{"formula": "bare Mo(110)", "case": "surface Mo atom (bonded to 10 Mo, and to I of the adsorbate; level with the adsorbate-free surface's top heavy atom; one of 6 alike) beside intact adsorbed HfI4, coverage 0.89 per nm²", "xc": "PBEsol ΔSCF on r2SCAN+rVV10 geometries", "remark": "its lab check passed, but had no case like this; partly dissociated, with a bond stretched by over 18%", "Mo 3d5/2 core-level binding energy relative to EF (calibrated against one experimental peak) [eV]": 227.69, "ΔEB(Mo 3d5/2) relative to the substrate line [eV]": -0.21}